HSE06 on r2SCAN geometries gives an In atom (neighbours O at 2.06, 2.10, 2.15 and 2.16 Å; nearest metal Zn at 2.91 Å; 1.86 Å from the defect) at an O vacancy with one H 3.8 Å away (charge 0; as H on metal; the missing O was bonded to 1 In and 2 Zn; the metals nearest to the vacant site are Zn at 1.8 Å, In at 1.9 Å, Zn at 2.1 Å, Zn at 2.5 Å and Zn at 3.2 Å) in low-density non-crystalline InGaZnO$_4$ (mass density 5.24 g/cm³) (remark: a learned potential made the glass; this form is never the stable one in HSE06) a net s spin on the atom (in its PAW sphere) of 0.038 electrons, a net p spin on the atom (in its PAW sphere) of 0.037 electrons and a net d spin on the atom (in its PAW sphere) of 0.022 electrons.

DFT-r2SCAN predicts that an H atom (neighbours Zn at 1.73 Å (which has 3 O), In at 1.94 Å (5 O); nearest O at 2.70 and 2.75 Å) at an O vacancy holding one H (charge 0; as H on metal; the missing O was bonded to 1 In and 2 Zn; nearest metals Zn at 1.6 Å, In at 2.1 Å, In at 2.5 Å, Ga at 3.0 Å and Zn at 3.0 Å) in amorphous In-Ga-Zn oxide (In:Ga:Zn = 1:1:4) (remark: a learned potential made the glass; this form is never the stable one in HSE06) has a net s spin on the atom (in its PAW sphere) of 0.029 electrons.

DFT-r2SCAN gives an O atom (neighbours Zn at 1.85 Å (which has 4 O), Ga at 2.07 Å (4 O), In at 2.12 Å (5 O), In at 2.13 Å (6 O); 2.95 Å from the defect) at an O vacancy (charge +1; the missing O was bonded to 3 Ga; nearest metals Ga at 1.8 Å, Ga at 2.1 Å, Ga at 3.0 Å, Zn at 3.1 Å and Ga at 3.5 Å) in amorphous multicomponent oxide with In, Ga and Zn cations in a mole ratio of 1:4:1 (remark: a learned potential made the glass; this form is never the stable one in HSE06) a net s spin on the atom (in its PAW sphere) of 0.007 electrons and a net p spin on the atom (in its PAW sphere) of 0.030 electrons.

LAK on r2SCAN geometries predicts that an O atom (neighbours Ga at 1.85 Å (which has 2 O), Zn at 1.96 Å (4 O), Zn at 2.02 Å (4 O); 3.02 Å from the defect) at an O vacancy holding one H (charge 0; as H on metal; the missing O was bonded to 2 Ga and 1 Zn; nearest metals Zn at 1.7 Å, Ga at 2.1 Å, Ga at 2.5 Å, Ga at 3.0 Å and Ga at 3.2 Å) in gallium zinc oxide (amorphous, 2 Ga per 1 Zn) (remark: a learned potential made the glass; it may ionize in a larger cell; this form is never the stable one in HSE06) has a net s spin on the atom (in its PAW sphere) of 0.009 electrons and a net p spin on the atom (in its PAW sphere) of 0.082 electrons.

LAK on r2SCAN geometries predicts that an O atom (neighbours Ga at 1.79 Å (which has 3 O), Ga at 1.90 Å (5 O), Ga at 2.21 Å (5 O); 2.64 Å from the defect) at an O vacancy with one H 2.1 Å away (charge 0; as H on metal; the missing O was bonded to 3 Ga; the metals nearest to the vacant site are Ga at 1.1 Å, Ga at 1.8 Å, Ga at 3.0 Å, Ga at 3.5 Å and Ga at 3.7 Å) in amorphous Ga2O3 (remark: a learned potential made the glass; this form is never the stable one in HSE06) has a net s spin on the atom (in its PAW sphere) of 0.005 electrons and a net p spin on the atom (in its PAW sphere) of 0.094 electrons.

HSE06 on r2SCAN geometries gives an O atom (neighbours Zn at 1.99 Å (which has 5 O), In at 2.15 Å (6 O), In at 2.16 Å (5 O); 3.19 Å from the defect) at an O vacancy with one H 3.6 Å away (charge 0; as H on metal; the missing O was bonded to 1 In, 1 Ga and 2 Zn; the metals nearest to the vacant site are In at 2.0 Å, In at 2.0 Å, Zn at 2.1 Å, Ga at 2.6 Å and Zn at 3.3 Å) in amorphous multicomponent oxide with In, Ga and Zn cations in a mole ratio of 1:1:2 (remark: a learned potential made the glass; it may ionize in a larger cell; this form is never the stable one in HSE06) a net s spin on the atom (in its PAW sphere) of 0.006 electrons and a net p spin on the atom (in its PAW sphere) of 0.035 electrons.

DFT-r2SCAN gives an In atom (neighbours O at 2.06, 2.07, 2.12, 2.16 and 2.17 Å; nearest metal In at 3.14 Å; 4.66 Å from the defect) at an O vacancy holding one H (charge 0; as H on metal; the missing O was bonded to 3 In and 1 Ga; nearest metals Ga at 1.8 Å, In at 2.3 Å, In at 2.5 Å, In at 2.8 Å and In at 3.5 Å) in amorphous multicomponent oxide with In, Ga and Zn cations in a mole ratio of 10:1:1 (remark: a learned potential made the glass; it may ionize in a larger cell; this form is never the stable one in HSE06) a net s spin on the atom (in its PAW sphere) of 0.003 electrons, a net p spin on the atom (in its PAW sphere) of 0.003 electrons and a net d spin on the atom (in its PAW sphere) of 0.001 electrons.